Sb substituting for Sn (site 4 of 4) in Sn4S6SeTe in P3m1 (1 in 16) was studied in OFR2 (remark: doubtful: it includes the strain energy of another functional's geometry), where its substitutional energy equals 1.00 eV.
Within r2SCAN meta-GGA, the (11-20) surface of Hg2Zn3Se2Te3 in R3m (6.5 Å film) is found to have an ionization energy of 5.51 eV.
N_i^{0} in MgHf4Zr5 in P4/mmm, tetragonal (40-atom cell) was studied in r2SCAN meta-GGA, where its density of states within about 0.4 eV of the Fermi energy equals 1.117 states/eV per atom.
The (100) surface of InSbSe3 in Pnma (10.1 Å film) was studied in HISS, where its E_vac − E_CBM equals 4.70 eV.
Within HSE06 hybrid DFT, the Cd3STe2(11-20) surface in P3m1, trigonal (11.1 Å film) is found to have a calculated Eg (direct) of 2.009 eV.
Va_C^{0} (site 1 of 2) in V4C3 in Cmmm, orthorhombic (28-atom cell) was studied in v2-sregTM, where its density of states within about 0.4 eV of the Fermi energy equals 0.655 states/eV per atom.
Within DFT (PBEsol), the TlCdCrCl6(11-20) surface in P312, trigonal (9.7 Å film) is found to have an E_vac − E_CBM of 5.49 eV.
Hf2ZrS3Se3 in R3, rhombohedral was studied in PET-OMat-S+D3(BJ) (machine-learned potential), where its Voigt–Reuss–Hill shear modulus equals 28.00 GPa, its modulus of elasticity (Hill average) equals 68.34 GPa, its elastic stiffness constant C11 equals 126.2 GPa, its elastic stiffness constant C12 equals 28.96 GPa, its elastic stiffness constant C13 equals 12.07 GPa and its elastic stiffness constant C33 equals 49.75 GPa.
A (100) film of Pd8Au3 (about 8 Å thick ({510} on the underlying cubic axes), with Ni for the outermost Pd) was studied in HSEsol, where its density of states within about 0.2 eV of the Fermi energy equals 0.391 states/eV per atom, its spin polarization P close to the Fermi level equals -41.35 % and its maximum atom-resolved spin moment equals 1.511 μ_B.
Within r2SCAN meta-GGA, Ni_W in δ-WN in P-6m2, hexagonal (1 in 18) is found to have a lattice constant a of 2.850 Å, a c-axis lattice parameter of 2.881 Å, a mean distance between the dopant and its 6 nearest neighbours of 2.276 Å and a change in average atomic volume of -0.461 %.
Within DFT (PBEsol), Ti6Sn2O in Fm-3m, cubic is found to have a cell volume per atom of 15.6 Å³/atom.
S substituting for O (site 2 of 4) in Ba2MnO3 in C2/c (1 in 12) was studied in r2SCAN+rVV10 (remark: not the ground state), where its net spin magnetization integrated over the cell equals 20 μ_B and its maximum atom-resolved spin moment equals 4.029 μ_B.